VAlO4 (space group P2/c) / DFT-r2SCAN / mean Bader basin volume (Al): 3.2 Å³ / mean Bader basin volume (V): 6.2 Å³ / mean Bader basin volume (O): 11.3 Å³
SnPd6Mo (space group P4/mmm) / DFT-r2SCAN / nearest neighbours (Mo–Pd): 2.75 Å / nearest neighbours (Pd–Pd): 2.75 Å / nearest neighbours (Pd–Sn): 2.79 Å
Ti3La2BaO10 (space group P21/m) / DFT-r2SCAN / mean Bader charge (Ba): 1.64 e / mean Bader charge (La): 2.17 e / mean Bader charge (Ti): 2.31 e / mean Bader charge (O): -1.29 e
Cr4GaTe8 (space group F-43m) / r²SCAN+rVV10 / states at the Fermi level: 0.37 per eV per atom
Ni6PdPt2 (space group P42/mnm) / DFT-r2SCAN / sizes of spin moments (with spin-orbit coupling, Ni): 0.88 μB / sizes of spin moments (with spin-orbit coupling, Pd): 0.24 μB / sizes of spin moments (with spin-orbit coupling, Pt): 0.35 μB / net spin moment (with spin-orbit coupling): 5.71 μB per formula unit
Al2AuPt9 (space group P4/mmm) / DFT-r2SCAN / mean Bader charge (Pt): -0.49 e / mean Bader charge (Au): 0.01 e / mean Bader charge (Al): 2.21 e
LiCu2BP2O10H2 (space group P212121) / DFT-r2SCAN / electron mass (along b): 40 m_e
Tc2Y5O12 (space group C2/m) / DFT-r2SCAN / distance to the next valence band of its spin: 0.05 eV
ZnPtRhMn (space group F-43m) / DFT-r2SCAN / plasma frequency: 3.59 eV / rms Fermi velocity: 4.08 ×10⁵ m/s / resistivity times mean free path: 19.1 ×10⁻¹⁶ Ω m²
CuH10As4O16 (space group P-1) / r²SCAN+U+rVV10 / computed least direct gap: 2.96 eV
Sc2La2Sb2P (space group I4/mmm) / r²SCAN+rVV10 / reflectance (450 nm): 35 % / reflectance (550 nm): 36 % / reflectance (633 nm): 33 % / reflectance (650 nm): 32 %
Ni4HfMg3 (space group P4/mmm) / DFT-r2SCAN / states at the Fermi level per eV per atom of its element (Hf 5d): 0.54 / states at the Fermi level per eV per atom of its element (Ni 3d): 0.37